Simulation summary

Compound	Symmetry	System	Functional	Remark	Result	measured
alpha-TiPt	-	-	PET-OMAD-S (machine-learned potential)	-	ΔE relative to the CsCl-type structure -188.2 meV/atom	-
W2Mo2SeTe7	P3m1	-	HSE06@PBE	-	calculated direct band gap 1.214 eV	-
Ru2B3	P63/mmc	+1% biaxial strain in (0001), no Poisson relaxation	GGA-PBEsol	without LO-TO splitting	top zone-centre optical mode 713 cm-1	-
Ru	Fm-3m	-	GFN1-xTB (tight binding)	-	Debye temperature from elastic wave velocities 482.8 K	Ru (A3, P63/mmc): Debye temperature 580 K